Simulation summary

α-cristobalite SiO2(101) with 4.9 single silanols per nm², band of the Si-O stretch of OH bonded to Hf and Si (one mode per cell) at the reacting site before the step Hf-O-H* + SiMe3(NMe2) → Hf-O-SiMe3* + HNMe2 (earlier: HfCl4 binds at O-H and loses Cl as HCl, then H2O replaces the grafted group's Cl with OH, releasing HCl (three times)), 1.6 nm² cell by r²SCAN+rVV10 → average length of the stretching bonds 1.668 angstrom, interatomic force constant along the bond axis, from the Cartesian Hessian 19.9 eV/Å²
zinc-blende ZnS(110), with one H2S for each top Zn, a third of them split into SH and H, band of the S-H stretch of hydrogen-bonded SH2 bonded to Zn (one mode per cell) at the reacting site before the step S-H* + SiMe3(NMe2) → S-SiMe3* + HNMe2, 1.2 nm² cell by rev-vdW-DF2 → average length of the stretching bonds 1.391 angstrom
hydroxylated α-Al2O3(0001), with 15.3 bridging OH per nm², band of the antisymmetric C-H stretch of CH3 bonded to Al (10 modes per cell) at the reacting site after the step O-SiMe3* + Al2Me6 → O-Al2Me5* + SiMe4 (earlier: SiMe3(NMe2) binds at O-H and loses NMe2 as HNMe2), 1.4 nm² cell by r²SCAN+rVV10 (remark: the product may have lower forms) → average length of the stretching bonds 1.097 angstrom, interatomic force constant along the bond axis, from the Cartesian Hessian 29.4 eV/Å²
half a monolayer of O in threefold-hollow sites on W(110), 2×1, band of the symmetric Si-C stretch of CH3 bonded to Si (one mode per cell) at the reacting site after the step SiMe3(NMe2) → SiMe3* + NMe2*, A_cell = 1.1 nm² by rev-vdW-DF2 (remark: the product may have lower forms) → average length of the stretching bonds 1.870 angstrom